Compound	Space group	Method	450 nm reflectance [%]	550 nm reflectance [%]	633 nm reflectance [%]	650 nm reflectance [%]
CeBe$_{13}$	Fm-3c	r²SCAN	50	46	48	48